Calculated properties

DFT-LDA gives TlAlPAs in Cm a cell volume per atom of 24.2 Å³/atom. vdW-DF-C09 predicts that the Sr-Zn compound SrZn<sub>2</sub> in I4<sub>1</sub>/amd, tetragonal has an electronic DOS in a window of about ±0.2 eV centered on the Fermi energy of 0.704 states/eV per atom. r2SCAN meta-GGA predicts that Ga3NPSb in P3m1 (at 2 GPa) has an electronic DOS in a window of about ±0.2 eV centered on the Fermi energy of 0.146 states/eV per atom. BEEF-vdW gives vanadium telluride (VTe<sub>2</sub>) in R3m, rhombohedral a maximum local spin moment of 1.073 Bohr magnetons. DFT (PBEsol) predicts that molybdenum gold carbide (Mo<sub>2</sub>AuC) in R-3m, rhombohedral has a bulk elastic modulus of 236 GPa. DFT (PBEsol) gives strontium rhodium arsenide (SrRh<sub>2</sub>As<sub>2</sub>) in I4/mmm, tetragonal (+2.4% uniaxial strain along [001]) a cell volume per atom of 19.5 Å³/atom. AM05+U predicts that Ti<sub>4</sub>S<sub>5</sub>O in C2, monoclinic (remark: doubtful: the cells may be in different spin or electronic states, so their differences needn't come from the stated change) has an electronic DOS in a window of about ±0.4 eV centered on the Fermi energy of 0.498 states/eV per atom. DFT (PBEsol) predicts that the Y-Rh-Zn compound Y<sub>2</sub>Rh<sub>3</sub>Zn in R-3m, rhombohedral has an E<sub>f</sub> of -0.72 eV per atom.